Calculated properties

At the r²SCANh level, As$_2$Ba$_2$Cd (space group Cmc2$_1$) shows a heat of formation of -1.2 eV/atom. According to DFT (PBE), Cr$_3$C$_2$ (chrome carbide) (space group Cmcm) has a heat of formation of -0.1 eV/atom. In experiments on Cr3C2 (orthorhombic, Pnma), the formation enthalpy is -87.8 kJ/mol, or -0.182 eV/atom (298 K). At the r²SCAN+rVV10 level, Ge$_2$InSn$_2$Te (space group P$\bar{3}$m1) shows a heat of formation of -0.1 eV/atom. At the r²SCAN+rVV10 level, Bi$_2$O$_3$ (bismuth oxide) (space group Cm) shows a heat of formation of -1.2 eV/atom. Experimentally, Bi2O3 (α, P21/c) has a formation enthalpy of -571 kJ/mol, or -1.184 eV/atom (298 K). According to DFT (r2SCAN), WRe3Co2B3 (space group Amm2) has a heat of formation of -0.1 eV/atom. At the DFT (r2SCAN) level, LaLu$_3$S$_4$ (space group I4/mmm) shows a heat of formation of -2.1 eV/atom. At the DFT (PBEsol) level, Ag3Au5S4 (space group P2/m) shows a heat of formation of 0.0 eV/atom. At the DFT (PBE) level, Be$_2$N$_3$P (space group Cmc2$_1$) shows a heat of formation of -1.0 eV/atom. At the hybrid DFT (HSE06) level, Al4GeO8 (space group C2/m) shows a heat of formation of -2.8 eV/atom. According to r²SCAN+rVV10, AlNi$_2$O$_6$Rb (space group P$\bar{3}$1m) (spin-unpolarized) has a heat of formation of -1.8 eV/atom. At the PBE+U level, Mn7O8 (space group I4/mmm) shows a heat of formation of -2.0 eV/atom. According to DFT (PBE), O$_{10}$Pb$_2$S$_6$ (space group P1) has a heat of formation of -1.1 eV/atom. At the DFT (r2SCAN) level, FeNiVZn (space group F$\bar{4}$3m) shows a heat of formation of -0.1 eV/atom. According to DFT (r2SCAN), Pt$_3$Rb$_2$Te$_4$ (space group Fmmm) has a heat of formation of -0.7 eV/atom. According to DFT (r2SCAN), Rb2CrSe2 (space group Ibam) has a heat of formation of -1.1 eV/atom. At the r²SCAN+rVV10 level, TlS (thallium monosulfide) (space group Cmce) shows a heat of formation of -0.2 eV/atom. In the lab, TlS (I4/mcm) shows a formation enthalpy of -52.72 kJ/mol, or -0.2732 eV/atom (298 K). According to DFT (r2SCAN), NaSe$_4$Ti$_2$V (space group C2/m) has a heat of formation of -1.2 eV/atom. At the DFT (r2SCAN) level, CoFe$_2$Si (space group P$\bar{4}$3m) shows a heat of formation of -0.3 eV/atom. According to DFT (r2SCAN), CeCoNi$_4$ (space group Cmmm) has a heat of formation of -0.2 eV/atom. According to r²SCAN+rVV10, MgGeP$_2$ (magnesium germanium phosphide) (space group Pna2$_1$) has a heat of formation of -0.4 eV/atom. At the hybrid DFT (HSE06) level, LiNbO3-type zinc metagermanate (space group R3c) shows a heat of formation of -1.6 eV/atom. According to r²SCAN+rVV10, CsSbZn (space group P$\bar{6}$m2) has a heat of formation of -0.5 eV/atom. According to DFT (PBE), Cs$_2$Sn$_4$Sr (space group R3m) has a heat of formation of -0.3 eV/atom. According to DFT (r2SCAN), Na2MnOsO6 (space group P21/c) has a heat of formation of -1.6 eV/atom. According to DFT (r2SCAN), Li2BaZn2O4 (space group P4/m) has a heat of formation of -2.0 eV/atom. According to DFT (PBE), Gd2RhPd3Sn2 (space group R3m) has a heat of formation of -0.8 eV/atom. At the DFT (r2SCAN) level, H$_4$TiZr (space group P4/mmm) shows a heat of formation of -0.6 eV/atom. At the DFT (r2SCAN) level, La$_2$MnNi$_3$ (space group R$\bar{3}$m) shows a heat of formation of -0.2 eV/atom. At the HSE06+D3 level, Cu2ZrF6 (space group P-31m) shows a heat of formation of -2.6 eV/atom. At the rev-vdW-DF2 level, IrO$_3$Tl (space group R$\bar{3}$) shows a heat of formation of -0.8 eV/atom. At the r²SCAN+D4 level, H$_2$SSi (space group P2$_1$/c) shows a heat of formation of -0.3 eV/atom. At the DFT (r2SCAN) level, Gd$_5$KS$_6$ (space group P$\bar{3}$m1) shows a heat of formation of -2.2 eV/atom.